Relaxed structures from a DFT study of these cases:
- P on Si's site with added H near the interface of nitrided SiO2 on the polar faces of 4H-SiC
- P on Si's site near the interface of nitrided SiO2 on the polar faces of 4H-SiC

They can include metastable forms and reference structures, such as a clean host or a free molecule. Learned potentials proposed many of the starting structures, and made any amorphous part.

A periodic cell (C83H3N13O62PSi121, net moment 1 μB), relaxed in r2SCAN:
283
Lattice="11.0972 0 0 -0.4268 11.089 0 -0.4669 -0.38 26.8402" pbc="T T T"
C 7.987 0.701 0.546
C 2.029 2.058 0.713
C 3.288 7.286 0.694
C 0.21 7.947 0.686
C 10.131 2.938 0.797
C 6.343 6.513 0.756
N 5.008 1.376 0.925
C 1.217 5.057 0.864
N 8.376 8.784 0.888
N 5.407 9.564 0.867
N 2.452 10.248 0.941
N 10.545 10.969 0.899
N 7.096 3.606 0.973
N 4.196 4.283 0.973
N 9.252 5.822 1.007
Si 9.73 1.134 1.308
Si 5.029 7.851 1.28
Si 1.996 8.549 1.331
Si 10.048 9.287 1.296
Si 7.105 10.006 1.254
Si 1.579 0.323 1.359
Si 6.683 1.901 1.353
Si 3.76 2.587 1.362
Si 0.766 3.331 1.424
Si 8.778 4.133 1.433
Si 5.844 4.775 1.437
Si 2.946 5.513 1.426
Si 8.051 7.074 1.405
Si 4.141 10.756 1.361
Si -0.156 6.248 1.466
C 1.581 0.377 3.249
C 9.685 1.131 3.214
C 6.712 1.855 3.246
C 4.996 7.77 3.198
C 1.994 8.495 3.229
C 10.128 9.237 3.211
C 7.131 10.027 3.186
C 4.145 10.731 3.25
C 3.715 2.589 3.259
C 0.748 3.332 3.292
C 8.833 4.085 3.301
C 5.859 4.825 3.304
C 2.885 5.561 3.294
C -0.117 6.286 3.318
C 7.983 7.055 3.28
Si 8.841 10.485 3.845
Si 6.279 0.138 3.878
Si 3.29 0.868 3.889
Si 0.302 1.602 3.882
Si 8.41 2.35 3.89
Si 5.428 3.087 3.901
Si 2.456 3.827 3.912
Si 10.549 4.559 3.922
Si 7.56 5.326 3.923
Si 4.586 6.06 3.905
Si 1.593 6.783 3.906
Si 9.693 7.536 3.906
Si 6.702 8.295 3.859
Si 3.713 9.003 3.861
Si 0.724 9.737 3.871
C 6.279 0.135 5.781
C 3.293 0.871 5.785
C 0.303 1.605 5.776
C 8.416 2.347 5.787
C 5.434 3.09 5.793
C 2.45 3.831 5.797
C 10.551 4.567 5.802
C 7.561 5.321 5.805
C 4.583 6.06 5.793
C 1.59 6.786 5.797
C 9.692 7.535 5.796
C 6.698 8.279 5.769
C 3.714 9.001 5.771
C 0.73 9.734 5.771
C 8.839 10.477 5.755
Si 1.584 0.368 6.387
Si 9.695 1.106 6.395
Si 6.71 1.856 6.416
Si 3.729 2.597 6.412
Si 0.738 3.333 6.403
Si 8.837 4.081 6.408
Si 5.855 4.821 6.422
Si 2.879 5.56 6.415
Si -0.124 6.301 6.411
Si 7.982 7.048 6.418
Si 4.998 7.781 6.414
Si 2.01 8.509 6.414
Si 10.121 9.258 6.41
Si 7.131 9.994 6.402
Si 4.144 10.726 6.408
C 1.591 0.365 8.272
C 9.699 1.101 8.282
C 6.712 1.86 8.307
C 3.733 2.601 8.299
C 0.739 3.333 8.289
C 8.833 4.087 8.282
C 5.852 4.82 8.312
C 2.881 5.561 8.297
C -0.127 6.305 8.291
C 7.986 7.045 8.314
C 4.997 7.776 8.308
C 2.007 8.51 8.315
C 10.126 9.263 8.312
C 7.131 9.992 8.298
C 4.142 10.726 8.311
Si -0.099 -0.103 8.931
Si 7.992 0.624 8.934
Si 5.005 1.365 8.939
Si 2.031 2.076 8.882
Si 10.099 2.839 8.873
Si 7.136 3.592 8.939
Si 1.169 5.089 8.898
Si 9.272 5.804 8.937
Si 6.276 6.547 8.945
Si 8.416 8.774 8.94
Si 5.424 9.493 8.945
Si 2.431 10.232 8.934
Si 4.147 4.328 8.951
Si 3.292 7.281 8.954
Si 0.297 8.018 8.951
C 10.093 2.84 10.723
C 8.009 0.627 10.829
C 5.006 1.368 10.832
C 2.037 2.028 10.769
C 7.144 3.599 10.833
C 1.173 5.093 10.763
C 9.277 5.802 10.84
C 6.28 6.549 10.842
C 8.427 8.793 10.835
C 5.41 9.489 10.845
C -0.031 -0.076 10.87
C 4.144 4.324 10.858
C 3.283 7.28 10.861
C 0.286 8.015 10.86
C 2.398 10.251 10.864
Si 0.724 3.331 11.187
Si 6.717 1.873 11.448
Si 7.999 7.052 11.445
P 1.646 0.406 11.512
Si 9.719 1.162 11.46
Si 3.719 2.59 11.482
Si 8.87 4.065 11.454
Si 5.869 4.821 11.485
Si 2.847 5.543 11.502
Si -0.115 6.27 11.502
Si 4.989 7.754 11.498
Si 1.981 8.487 11.497
Si 10.136 9.274 11.493
Si 7.122 10.003 11.461
Si 4.147 10.74 11.472
C 0.732 3.308 12.911
C 9.714 1.173 13.338
C 6.683 1.883 13.315
C 8.001 7.061 13.309
C 7.113 10.009 13.347
C 1.596 0.419 13.426
C 3.692 2.617 13.377
C 8.904 4.052 13.373
C 5.907 4.832 13.4
C 2.828 5.506 13.43
C -0.124 6.252 13.45
C 4.972 7.722 13.418
C 1.969 8.488 13.377
C 10.114 9.314 13.393
C 4.142 10.707 13.352
Si 8.404 2.359 13.93
Si 2.216 3.738 13.917
Si -0.369 4.382 13.926
Si 7.665 5.334 13.937
Si 3.689 8.981 13.934
Si 6.257 0.158 13.953
Si 3.349 0.893 13.976
Si 0.344 1.812 13.965
Si 5.425 3.129 13.998
Si 9.681 7.583 13.964
Si 6.701 8.265 13.979
Si 8.806 10.56 13.961
Si 4.553 5.963 14.061
Si 1.57 6.731 14.09
Si 0.712 9.744 14.073
C 0.761 3.316 15.231
H 6.71 8.259 15.46
O 3.617 0.961 15.612
O 8.377 2.191 15.572
O 7.949 5.467 15.552
O 3.497 8.94 15.558
O 8.534 10.736 15.593
N 6.286 0.408 15.696
O 4.555 5.685 15.704
N 9.512 7.788 15.677
N 5.365 3.1 15.759
N 0.752 9.441 15.82
N 1.635 6.801 15.87
Si 7.909 0.757 16.203
Si 5.033 1.458 16.29
H 0.754 3.301 16.321
Si 2.144 8.441 16.302
Si 8.983 6.338 16.445
Si 5.009 4.497 16.739
O 10.35 5.461 16.726
Si -0.612 8.793 16.702
Si 0.612 6.267 17.187
O 6.124 5.173 17.718
O 0.042 7.703 17.729
O 7.901 0.872 17.782
O 3.914 3.936 17.84
O 8.21 6.799 17.759
O 2.605 8.426 17.829
O 9.771 9.709 17.828
O 4.874 1.506 17.906
Si 6.866 6.356 18.529
O 1.163 5.667 18.613
O 5.934 7.673 18.703
Si 3.985 2.59 18.756
O 0.259 0.675 18.853
O 2.498 2.004 18.978
Si 10.002 10.479 19.227
Si 7.61 0.382 19.284
O 6.011 10.343 19.331
Si 2.46 8.864 19.363
O 2.054 10.43 19.358
Si 1.71 0.751 19.578
O 8.986 -0.261 19.792
Si 5.521 8.84 19.752
O 7.434 5.814 19.936
Si 0.681 6.382 20.029
O 3.933 8.792 20.015
O 7.408 1.731 20.147
O 10.14 6.218 20.116
O 1.424 7.846 20.097
O 4.626 2.797 20.217
O -0.384 9.813 20.565
Si 8.803 5.522 20.751
O 8.923 3.893 20.865
O 6.22 8.448 21.15
O 1.423 0.861 21.184
Si 7.915 2.71 21.345
O 1.192 5.656 21.39
Si 5.125 2.612 21.74
Si 0.206 10.672 21.835
O 6.542 3.385 21.906
O 5.437 1.071 22.156
O 8.572 6.137 22.219
O 7.591 10.426 22.163
O 8.647 1.838 22.503
Si 6.602 9.205 22.509
O 3.979 3.117 22.747
O 10.522 0.047 22.778
O 1.256 9.898 22.8
Si 8.966 0.329 23.004
Si 1.293 5.782 22.994
O 5.308 9.808 23.259
O 2.349 6.92 23.442
Si 5.276 0.237 23.535
O 1.829 4.372 23.546
Si 7.728 6.608 23.492
O 7.336 8.161 23.455
O 6.396 5.702 23.664
O -0.099 6.128 23.73
O 3.714 0.224 23.866
Si 3.182 3.66 24.034
Si 2.033 10.354 24.156
O 8.617 0.01 24.572
O 4.59 7.315 24.695
O 6.135 0.87 24.778
O 4.198 4.677 24.776
Si 5.296 5.858 24.828
O 8.634 6.529 24.809
Si 2.993 7.521 24.788
O 2.574 9.057 24.93
O 1.503 0.128 25.124
O 2.647 2.531 25.064
Si 10.126 6.049 25.092
O -0.056 2.155 25.205
O 8.267 2.367 25.348
Si 7.597 0.866 25.513
O 9.984 4.466 25.458
Si 1.422 1.65 25.677
Si 9.734 2.909 25.819
O 2.527 6.699 26.117
O -0.288 7.144 26.116
O 6.131 5.857 26.206
H 0.794 4.684 26.614

A periodic cell (C83H3N13O62PSi121, charge +2, net moment 1 μB), relaxed in r2SCAN:
283
Lattice="11.0972 0 0 -0.4268 11.089 0 -0.4669 -0.38 26.8402" pbc="T T T"
C 7.983 0.703 0.542
C 2.023 2.059 0.711
C 6.329 6.51 0.745
C 3.275 7.27 0.666
C 0.217 7.932 0.665
C 10.125 2.94 0.792
N 5.004 1.377 0.925
C 1.21 5.051 0.861
N 8.379 8.786 0.891
N 5.404 9.57 0.867
N 2.451 10.255 0.943
N 10.542 10.971 0.899
N 7.09 3.607 0.973
N 4.188 4.279 0.974
N 9.243 5.824 1.009
Si 7.105 10.016 1.244
Si 9.722 1.14 1.298
Si 6.68 1.901 1.345
Si 5.03 7.869 1.279
Si 1.996 8.574 1.332
Si 10.046 9.298 1.289
Si 1.574 0.333 1.352
Si 3.752 2.584 1.356
Si 0.759 3.325 1.419
Si 8.773 4.131 1.425
Si 5.835 4.769 1.434
Si 2.938 5.497 1.424
Si 8.05 7.079 1.403
Si 4.141 10.766 1.357
Si -0.162 6.237 1.462
C 1.579 0.376 3.248
C 9.684 1.131 3.209
C 6.709 1.855 3.243
C 4.988 7.769 3.19
C 1.997 8.491 3.22
C 10.129 9.232 3.206
C 7.128 10.026 3.182
C 4.143 10.733 3.249
C 3.712 2.589 3.258
C 0.744 3.331 3.291
C 8.83 4.085 3.297
C 5.853 4.825 3.302
C 2.879 5.559 3.293
C -0.122 6.284 3.315
C 7.974 7.054 3.279
Si 8.834 10.49 3.84
Si 6.276 0.142 3.877
Si 3.287 0.871 3.889
Si 0.297 1.605 3.88
Si 8.405 2.352 3.887
Si 5.423 3.086 3.898
Si 2.451 3.824 3.911
Si 10.545 4.556 3.92
Si 7.553 5.323 3.92
Si 4.58 6.058 3.902
Si 1.589 6.781 3.904
Si 9.689 7.534 3.903
Si 6.699 8.3 3.858
Si 3.712 9.012 3.865
Si 0.72 9.743 3.869
C 6.276 0.135 5.781
C 3.291 0.87 5.786
C 0.3 1.603 5.775
C 8.413 2.346 5.784
C 5.431 3.089 5.792
C 2.447 3.83 5.798
C 10.55 4.564 5.803
C 7.557 5.32 5.802
C 4.579 6.06 5.791
C 1.587 6.788 5.797
C 9.687 7.533 5.792
C 6.693 8.279 5.768
C 3.711 9.002 5.772
C 0.728 9.731 5.769
C 8.837 10.475 5.751
Si 1.583 0.368 6.384
Si 9.691 1.105 6.39
Si 6.708 1.856 6.415
Si 3.728 2.597 6.412
Si 0.738 3.33 6.406
Si 8.834 4.08 6.405
Si 5.852 4.819 6.42
Si 2.877 5.56 6.413
Si -0.127 6.298 6.409
Si 7.978 7.043 6.416
Si 4.995 7.778 6.415
Si 2.009 8.508 6.419
Si 10.117 9.252 6.407
Si 7.128 9.993 6.403
Si 4.143 10.726 6.41
C 1.585 0.362 8.27
C 9.693 1.1 8.278
C 6.709 1.86 8.308
C 3.729 2.6 8.3
C 0.738 3.331 8.297
C 8.828 4.086 8.28
C 5.847 4.819 8.311
C 2.878 5.562 8.294
C -0.133 6.306 8.287
C 7.981 7.044 8.311
C 4.992 7.776 8.308
C 2.006 8.512 8.325
C 10.121 9.26 8.31
C 7.126 9.993 8.3
C 4.138 10.726 8.314
Si -0.108 -0.107 8.918
Si 7.988 0.625 8.935
Si 5.003 1.365 8.941
Si 2.032 2.068 8.878
Si 10.091 2.837 8.868
Si 7.132 3.591 8.938
Si 4.145 4.328 8.949
Si 1.167 5.094 8.891
Si 9.269 5.802 8.935
Si 6.272 6.544 8.946
Si 8.411 8.77 8.939
Si 5.42 9.491 8.945
Si 2.427 10.238 8.936
Si 3.291 7.278 8.957
Si 0.292 8.015 8.952
C 10.085 2.835 10.72
C 8.004 0.628 10.834
C 5.002 1.367 10.836
C 2.033 2.01 10.773
C 7.139 3.598 10.833
C 1.171 5.097 10.752
C 9.273 5.8 10.838
C 6.274 6.546 10.842
C 8.419 8.789 10.834
C 5.404 9.486 10.846
C -0.051 -0.084 10.86
C 4.138 4.324 10.858
C 3.277 7.281 10.864
C 0.279 8.011 10.862
C 2.386 10.268 10.882
Si 0.718 3.336 11.163
Si 7.991 7.048 11.447
P 1.594 0.39 11.492
Si 9.71 1.156 11.457
Si 6.712 1.876 11.453
Si 3.723 2.597 11.479
Si 8.862 4.068 11.451
Si 5.865 4.821 11.491
Si 2.843 5.543 11.503
Si -0.122 6.266 11.502
Si 4.986 7.752 11.505
Si 1.974 8.484 11.503
Si 10.122 9.265 11.493
Si 7.117 10 11.467
Si 4.153 10.739 11.476
C 0.739 3.332 12.883
C 9.728 1.169 13.346
C 6.688 1.883 13.318
C 7.999 7.059 13.307
C 7.109 10.008 13.348
C 1.597 0.415 13.41
C 3.694 2.613 13.373
C 8.904 4.049 13.368
C 5.907 4.832 13.401
C 2.827 5.503 13.437
C 4.97 7.723 13.422
C 1.972 8.483 13.373
C 10.111 9.312 13.388
C 4.142 10.712 13.352
C -0.124 6.251 13.454
Si 0.349 1.847 13.897
Si 8.404 2.36 13.946
Si 2.218 3.736 13.903
Si -0.374 4.384 13.919
Si 7.665 5.333 13.941
Si 3.688 8.983 13.941
Si 6.259 0.162 13.963
Si 3.354 0.893 13.996
Si 5.43 3.13 14.009
Si 9.674 7.58 13.973
Si 6.7 8.262 13.988
Si 8.798 10.552 13.963
Si 4.555 5.963 14.074
Si 1.571 6.733 14.103
Si 0.715 9.722 14.065
C 0.749 3.279 15.205
O 7.96 5.46 15.549
H 6.71 8.257 15.467
O 3.618 0.964 15.62
O 8.386 2.188 15.58
O 3.487 8.962 15.558
O 8.544 10.74 15.59
N 6.289 0.412 15.7
O 4.552 5.68 15.707
N 9.501 7.791 15.676
N 5.364 3.102 15.762
N 0.736 9.452 15.806
N 1.643 6.817 15.869
Si 7.913 0.754 16.219
Si 5.038 1.462 16.308
H 0.735 3.24 16.294
Si 2.137 8.461 16.311
Si 8.993 6.33 16.448
O 10.374 5.46 16.686
Si -0.627 8.798 16.706
Si 5.015 4.5 16.755
Si 0.62 6.273 17.189
O 6.138 5.175 17.717
O 0.038 7.707 17.718
O 7.903 0.867 17.792
O 3.917 3.936 17.845
O 8.235 6.775 17.77
O 2.589 8.462 17.833
O 9.76 9.713 17.827
O 4.877 1.511 17.917
Si 6.883 6.351 18.542
O 1.167 5.67 18.607
O 5.963 7.676 18.698
O 0.288 0.656 18.838
Si 3.991 2.597 18.776
O 2.507 2.01 19
Si 10.014 10.479 19.23
Si 7.62 0.384 19.304
O 6.026 10.34 19.345
Si 2.472 8.871 19.382
O 2.087 10.44 19.407
Si 1.72 0.753 19.598
O 9.005 -0.243 19.804
Si 5.539 8.833 19.756
O 7.443 5.809 19.948
Si 0.69 6.382 20.032
O 3.95 8.768 20.008
O 10.15 6.218 20.121
O 1.432 7.843 20.097
O 7.417 1.738 20.157
O 4.645 2.815 20.226
O -0.374 9.803 20.56
Si 8.815 5.523 20.762
O 8.938 3.897 20.883
O 1.401 0.867 21.197
O 6.23 8.436 21.156
Si 7.932 2.711 21.358
O 1.208 5.648 21.387
Si 5.141 2.616 21.748
Si 0.205 10.66 21.836
O 6.56 3.38 21.93
O 5.432 1.067 22.154
O 8.587 6.15 22.228
O 7.575 10.435 22.167
O 8.672 1.835 22.51
Si 6.597 9.206 22.511
O 10.52 0.007 22.791
O 3.996 3.121 22.76
O 1.264 9.891 22.799
Si 8.97 0.321 23.003
Si 1.31 5.776 22.986
O 5.295 9.8 23.26
O 2.368 6.915 23.437
Si 5.271 0.233 23.53
Si 7.738 6.625 23.494
O 7.334 8.173 23.471
O 1.839 4.372 23.557
O 6.41 5.711 23.675
O -0.076 6.135 23.732
O 3.712 0.223 23.879
Si 3.193 3.658 24.039
Si 2.029 10.354 24.154
O 8.622 0.012 24.577
O 4.593 7.316 24.735
O 6.129 0.867 24.778
O 4.202 4.681 24.794
Si 5.304 5.856 24.826
O 8.649 6.551 24.817
Si 2.998 7.533 24.774
O 2.559 9.054 24.945
O 1.499 0.125 25.13
O 2.653 2.534 25.076
Si 10.134 6.047 25.074
O -0.056 2.161 25.204
O 8.259 2.375 25.35
Si 7.593 0.87 25.497
O 9.985 4.474 25.466
Si 1.423 1.651 25.666
Si 9.73 2.911 25.806
O 2.524 6.696 26.122
O -0.27 7.156 26.115
O 6.138 5.861 26.215
H 0.789 4.672 26.611

A periodic cell (C83H3N13O62PSi121, charge +3), relaxed in r2SCAN:
283
Lattice="11.0972 0 0 -0.4268 11.089 0 -0.4669 -0.38 26.8402" pbc="T T T"
C 7.982 0.705 0.538
C 2.022 2.06 0.707
C 6.326 6.508 0.737
C 3.27 7.265 0.653
C 0.22 7.927 0.654
C 10.124 2.941 0.787
N 5.003 1.378 0.923
C 1.209 5.049 0.858
N 8.38 8.787 0.889
N 5.404 9.573 0.864
N 2.451 10.258 0.941
N 10.541 10.972 0.898
N 7.089 3.608 0.97
N 4.185 4.278 0.972
N 9.241 5.825 1.008
Si 7.105 10.021 1.234
Si 1.574 0.336 1.345
Si 9.719 1.143 1.289
Si 6.679 1.901 1.337
Si 3.749 2.583 1.348
Si 5.029 7.875 1.271
Si 1.997 8.582 1.326
Si 10.045 9.303 1.283
Si 0.757 3.323 1.413
Si 8.771 4.13 1.418
Si 5.832 4.767 1.428
Si 2.936 5.494 1.419
Si 8.051 7.082 1.397
Si 4.141 10.77 1.351
Si -0.163 6.233 1.455
C 1.579 0.376 3.245
C 9.685 1.13 3.204
C 6.709 1.855 3.239
C 4.987 7.768 3.183
C 1.997 8.489 3.213
C 10.13 9.231 3.202
C 7.128 10.026 3.177
C 4.143 10.734 3.246
C 3.711 2.589 3.255
C 0.743 3.331 3.287
C 8.829 4.085 3.293
C 5.851 4.824 3.298
C 2.878 5.559 3.29
C -0.123 6.283 3.311
C 7.972 7.053 3.275
Si 8.832 10.493 3.835
Si 6.275 0.144 3.873
Si 3.285 0.872 3.886
Si 0.295 1.607 3.876
Si 8.403 2.353 3.882
Si 5.421 3.087 3.894
Si 2.449 3.823 3.907
Si 10.543 4.555 3.915
Si 7.551 5.323 3.915
Si 4.577 6.058 3.897
Si 1.587 6.78 3.9
Si 9.688 7.535 3.899
Si 6.698 8.302 3.854
Si 3.711 9.016 3.862
Si 0.718 9.747 3.867
C 8.837 10.474 5.746
C 6.276 0.134 5.779
C 3.292 0.869 5.785
C 0.301 1.602 5.772
C 8.414 2.345 5.78
C 5.431 3.088 5.789
C 2.448 3.829 5.795
C 10.55 4.563 5.799
C 7.556 5.319 5.798
C 4.579 6.059 5.787
C 1.587 6.788 5.794
C 9.686 7.532 5.789
C 6.692 8.278 5.765
C 3.711 9.001 5.769
C 0.728 9.729 5.766
Si 1.585 0.366 6.383
Si 9.693 1.104 6.388
Si 6.71 1.854 6.414
Si 3.729 2.595 6.411
Si 0.74 3.328 6.404
Si 8.836 4.077 6.403
Si 5.854 4.817 6.418
Si 2.879 5.557 6.411
Si -0.126 6.295 6.407
Si 7.979 7.04 6.415
Si 4.996 7.775 6.415
Si 2.011 8.505 6.42
Si 10.118 9.25 6.406
Si 7.129 9.991 6.402
Si 4.144 10.723 6.41
C 1.584 0.361 8.269
C 9.693 1.099 8.276
C 6.708 1.86 8.306
C 3.729 2.599 8.299
C 0.737 3.33 8.294
C 8.827 4.086 8.277
C 5.846 4.819 8.309
C 2.878 5.562 8.292
C -0.133 6.306 8.285
C 7.98 7.044 8.309
C 4.992 7.776 8.307
C 2.006 8.511 8.325
C 10.121 9.259 8.308
C 7.126 9.992 8.298
C 4.138 10.725 8.313
Si -0.107 -0.108 8.92
Si 7.989 0.623 8.936
Si 5.004 1.363 8.942
Si 2.033 2.067 8.88
Si 10.093 2.835 8.869
Si 7.133 3.59 8.939
Si 1.169 5.092 8.891
Si 9.27 5.8 8.936
Si 6.274 6.541 8.947
Si 8.412 8.768 8.941
Si 5.422 9.489 8.947
Si 2.427 10.237 8.939
Si 4.146 4.326 8.95
Si 3.292 7.276 8.959
Si 0.293 8.014 8.955
C 10.083 2.835 10.718
C 8.003 0.628 10.833
C 5 1.367 10.835
C 2.033 2.01 10.773
C 7.139 3.598 10.832
C 1.17 5.098 10.751
C 9.273 5.801 10.836
C 6.274 6.546 10.841
C 8.42 8.79 10.833
C 5.404 9.486 10.846
C -0.052 -0.084 10.86
C 4.137 4.324 10.857
C 3.277 7.281 10.864
C 0.279 8.011 10.862
C 2.385 10.268 10.882
Si 0.715 3.339 11.166
P 1.593 0.391 11.497
Si 9.708 1.158 11.461
Si 6.709 1.877 11.457
Si 3.721 2.598 11.484
Si 8.86 4.069 11.455
Si 5.863 4.822 11.495
Si 2.841 5.543 11.507
Si -0.124 6.268 11.507
Si 7.99 7.05 11.451
Si 4.985 7.752 11.51
Si 1.973 8.485 11.506
Si 10.122 9.267 11.498
Si 7.116 10.002 11.471
Si 4.151 10.739 11.48
C 0.74 3.33 12.885
C 9.729 1.169 13.347
C 6.689 1.884 13.318
C 8 7.059 13.307
C 7.11 10.007 13.35
C 1.598 0.414 13.411
C 3.695 2.613 13.373
C 8.906 4.048 13.368
C 5.908 4.831 13.401
C 2.828 5.501 13.437
C 4.971 7.721 13.423
C 1.972 8.482 13.373
C 10.111 9.312 13.389
C 4.142 10.711 13.353
C -0.123 6.249 13.454
Si 0.348 1.848 13.903
Si 2.216 3.736 13.909
Si -0.374 4.385 13.928
Si 7.664 5.335 13.946
Si 3.687 8.983 13.946
Si 6.258 0.163 13.971
Si 3.353 0.893 14.003
Si 8.403 2.361 13.953
Si 5.428 3.132 14.018
Si 9.673 7.583 13.98
Si 6.699 8.263 13.994
Si 8.797 10.553 13.969
Si 4.553 5.963 14.081
Si 1.57 6.734 14.11
Si 0.714 9.722 14.073
C 0.747 3.279 15.209
O 7.961 5.461 15.549
H 6.708 8.258 15.473
O 3.619 0.965 15.622
O 8.386 2.189 15.582
O 3.486 8.962 15.559
O 8.542 10.742 15.592
N 6.29 0.414 15.703
O 4.551 5.678 15.709
N 9.499 7.792 15.678
N 5.365 3.103 15.765
N 0.737 9.449 15.808
N 1.645 6.816 15.87
Si 7.913 0.755 16.228
Si 5.037 1.464 16.316
H 0.733 3.24 16.297
Si 2.139 8.46 16.319
Si 8.993 6.33 16.454
O 10.377 5.459 16.677
Si -0.628 8.799 16.712
Si 5.015 4.501 16.765
Si 0.621 6.269 17.192
O 6.139 5.179 17.718
O 0.04 7.705 17.716
O 7.901 0.87 17.798
O 3.915 3.936 17.846
O 8.236 6.775 17.773
O 2.593 8.456 17.837
O 9.759 9.715 17.828
O 4.877 1.513 17.922
Si 6.883 6.354 18.549
O 1.168 5.666 18.606
O 5.965 7.679 18.699
O 0.288 0.656 18.841
Si 3.989 2.599 18.783
O 2.507 2.009 19.002
Si 10.013 10.479 19.234
Si 7.619 0.384 19.312
O 6.024 10.343 19.348
Si 2.474 8.869 19.387
O 2.086 10.437 19.402
Si 1.721 0.75 19.601
O 9.004 -0.246 19.807
Si 5.54 8.834 19.76
O 7.445 5.811 19.953
Si 0.692 6.378 20.033
O 3.951 8.768 20.014
O 10.154 6.217 20.121
O 1.433 7.839 20.098
O 7.418 1.739 20.163
O 4.646 2.822 20.228
O -0.373 9.799 20.561
Si 8.818 5.524 20.765
O 8.94 3.899 20.889
O 1.405 0.861 21.2
O 6.234 8.436 21.158
Si 7.934 2.713 21.364
O 1.213 5.639 21.385
Si 5.143 2.617 21.75
Si 0.206 10.655 21.837
O 6.562 3.379 21.937
O 5.426 1.066 22.153
O 8.594 6.155 22.231
O 7.57 10.441 22.17
O 8.676 1.838 22.516
Si 6.596 9.209 22.512
O 10.522 0.004 22.792
O 3.998 3.124 22.763
O 1.263 9.883 22.802
Si 8.973 0.322 23.002
Si 1.317 5.772 22.981
O 5.292 9.798 23.262
O 2.377 6.912 23.431
Si 5.267 0.231 23.527
Si 7.741 6.633 23.491
O 7.336 8.18 23.476
O 1.84 4.374 23.568
O 6.414 5.716 23.675
O -0.068 6.14 23.73
O 3.71 0.219 23.887
Si 3.197 3.658 24.041
Si 2.026 10.351 24.155
O 8.627 0.016 24.579
O 6.126 0.867 24.776
O 4.205 4.681 24.801
Si 5.306 5.855 24.822
O 8.652 6.557 24.818
O 4.593 7.315 24.752
Si 2.999 7.534 24.767
O 2.551 9.05 24.953
O 1.496 0.122 25.134
O 2.657 2.534 25.081
Si 10.136 6.047 25.062
O -0.056 2.163 25.201
O 8.255 2.382 25.35
Si 7.591 0.874 25.486
O 9.988 4.479 25.467
Si 1.423 1.651 25.658
Si 9.729 2.913 25.797
O 2.519 6.692 26.12
O -0.266 7.163 26.112
O 6.143 5.862 26.216
H 0.788 4.669 26.607
